Crystal, Symmetry, Case, Method, Volume [Å³ per atom]
monoclinic La₂YCu₃O₆, C2/m, -, GGA-PBEsol, 16.8
monoclinic Ca₄GeN₄, P2₁/c, under biaxial strain of +1.5% in the (010) plane, GGA-PBEsol, 15.5